Calculated properties

Cs2K2O [Cmcm, No. 63]; r²SCAN; E_form -0.57 eV atom⁻¹
Zr3NbPd2N [Fd-3m, No. 227]; GGA-PBEsol; E_form -0.92 eV atom⁻¹
SnBiSb [P4/nmm, No. 129]; r2SCAN+rVV10; E_form 0.05 eV atom⁻¹
AlTi7N8 [Fm-3m]; r²SCAN; E_form -1.83 eV atom⁻¹
TiV3O [P4/mmm, No. 123]; GGA-PBEsol; E_form -1.09 eV atom⁻¹
CaGe [Cmcm, No. 63]; r²SCAN; E_form -0.76 eV atom⁻¹
MoO2 [P63/mmc]; r2SCAN+D4; E_form -2.06 eV atom⁻¹; vs experiment: MoO2 (P21/c): formation enthalpy = -588.9 kJ/mol (298 K)
Tc3N [P63/mmc, No. 194]; r²SCAN; E_form -0.10 eV atom⁻¹
VO(OH) (vanadium oxyhydroxide) [R3m, No. 160]; r2SCAN+rVV10; E_form -2.07 eV atom⁻¹
PHF4 (tetrafluorophosphorane) [Cmcm, No. 63]; r2SCAN+rVV10; E_form -2.27 eV atom⁻¹
LiRu2O4 [Fd-3m]; r²SCAN; E_form -1.34 eV atom⁻¹
CdZnAsP [P212121, No. 19]; r²SCAN; E_form -0.16 eV atom⁻¹
Ce2Ta3V3S12 [P-62m, No. 189]; r²SCAN; E_form -1.50 eV atom⁻¹
Cs2LiVO4 [Cmc21, No. 36]; r²SCAN; E_form -2.45 eV atom⁻¹
IrAlSi6 [R-3m, No. 166]; r²SCAN; E_form -0.22 eV atom⁻¹
Co3AlO6 [I41/amd, No. 141]; r²SCAN; E_form -1.76 eV atom⁻¹
Ba4SrSn5O15 [P4/mmm, No. 123]; r2SCAN+rVV10; E_form -2.55 eV atom⁻¹
BiAlTeO6 [P312, No. 149]; r²SCAN; E_form -1.83 eV atom⁻¹
CrB-type zirconium monosilicide; r²SCAN; E_form -0.98 eV atom⁻¹; vs experiment: ZrSi (phase not stated): formation enthalpy = -147.8 kJ/mol
Ge10Se3 [Im-3]; r2SCAN+rVV10; E_form -0.08 eV atom⁻¹
Sn4P3H [R-3m, No. 166]; r2SCAN+rVV10; E_form 0.11 eV atom⁻¹
CaLa2Si2S2 [R-3m, No. 166]; r²SCAN; E_form -1.72 eV atom⁻¹
InTaO2F2 [P4/mmm, No. 123]; HSE; E_form -2.60 eV atom⁻¹
Sr4LaPt2 [P-1, No. 2], nonmagnetic calculation; r²SCAN; E_form -0.68 eV atom⁻¹
Bi2Si2O7 [P-1, No. 2]; r²SCAN; E_form -2.25 eV atom⁻¹
BiRuF6 [R-3, No. 148]; r²SCAN; E_form -2.16 eV atom⁻¹
Ra4Pt5Cd [C2/m]; GGA-PBEsol; E_form -0.55 eV atom⁻¹
Ni5GeO8 [C2/m, No. 12]; r2SCAN+U; E_form -1.27 eV atom⁻¹
Sr3AgCu2O6 [Cmcm, No. 63]; r2SCAN+U; E_form -1.87 eV atom⁻¹
TmRhZrRuTe2 [R3m]; r2SCAN+rVV10; E_form -1.03 eV atom⁻¹
BaCu2O2 [I41/amd, No. 141]; r2SCAN+U; E_form -1.57 eV atom⁻¹
Sc3Ru4Sn [Im-3m]; GGA-PBEsol; E_form -0.53 eV atom⁻¹